[HSE06-D3(BJ)//r²SCAN+rVV10] Si(111) surface with each topmost Si atom bonded to one H atom, etch step (*Si)Si(OH)3 + H(g) → *Si• + SiH(OH)3(g) (H• breaking the last Si-Si back bond), in-plane cell area of 1.15 nm² (remark: not checked against measurements): adsorption energy before reaction (negative if bound) = -0.03 eV, reaction energy (from the separated reactants to the separated products) = -0.80 eV, reaction energy (from the separated reactants to the adsorbed products, before desorption) = -1.23 eV, desorption energy of the gaseous product = 0.43 eV
[RPBE//r²SCAN+rVV10] α-cristobalite SiO₂(101) with a surface F concentration of 4.9 × 10¹⁴ atoms/cm², etch step (*O)SiF3 + ClF3(g) → *OClF2 + SiF4(g) (ClF3 breaking the last Si-O back bond; once the site has reacted with 2 HF), in-plane cell area of 1.63 nm² (remark: not checked against measurements): adsorption energy before reaction (negative if bound) = 0.16 eV, reaction energy (from the separated reactants to the separated products, at the best site found) = -0.57 eV